Computed values

C26H10F2N4S2 (P-1), at 2 GPa | HLE17 | calculated smallest direct gap: 0.463 eV
ZnBiAlSeTe3 (P1) | r2SCANh | calculated smallest direct gap: 1.588 eV
Cu2CdSiSe2Te2 (C2) | vdW-DF-cx | calculated smallest direct gap: 0.369 eV
Hf3Si2GeN8 (Cm), at 10 GPa | HSE | calculated smallest direct gap: 1.852 eV
C11H8BrN3O (P-1), at 1 GPa | HSE06+D3 | calculated smallest direct gap: 3.241 eV
KGaGeO4 (I-4), -2% uniaxial strain along [110] | r²SCAN | calculated smallest direct gap: 2.673 eV
Sr2MoO5 (C2), on the lattice of Ca2MoO5 | r²SCAN | calculated smallest direct gap: 3.321 eV
ZnAlInS2Te2 (C2) | WC | calculated smallest direct gap: 0.938 eV
Ag2CdSiS2Se2 (C2), +1.6% biaxial strain in the (001) plane, other dimensions held | GGA-PBEsol | calculated smallest direct gap: 0.627 eV
C4H3F2N (Pbca) | LDA | calculated smallest direct gap: 3.152 eV
Ba2TlNbO6 (R-3) | DD-r2SCANH | calculated smallest direct gap: 4.531 eV
Cs2LiRhF6 (P-3m1), -2% uniaxial strain along [11-20] | HSE | calculated smallest direct gap: 4.801 eV
Mg2AgCl5 (Cmcm) | optB88-vdW | calculated smallest direct gap: 2.945 eV
MgCdHg4Se2Te4 (C2) | GW (G₀W₀@PBEsol) | calculated smallest direct gap: 2.076 eV
HfTiGe2O8 (Imm2), -0.75% biaxial strain in the (001) plane | HSE | calculated smallest direct gap: 3.472 eV | strain energy: 1.537 meV atom⁻¹ | average in-plane stress (tensile positive): -2.970 GPa
Li2HAsS4 (P1), on the lattice of Li2HPS4 | r2SCAN+D3(BJ) | calculated smallest direct gap: 2.416 eV